{"formula": "theta-Al₂O₃", "case": "sheared by +3% between the [010] and [100] axes", "xc": "PET-OMAD-S (machine-learned potential)", "strain energy [meV atom⁻¹]": 3.201, "shear stress component [GPa]": 3.688}